r2SCAN predicts that a random alloy of (Fe$_x$Pd$_{1-x}$)$_2$MnAl (x = 0.75) (space group I4mm) has a cell volume per atom of 13.2 A^3/atom.